Computed values

HfPd6Ga (P4/mmm) / r²SCAN / V/N: 15.2 A^3/atom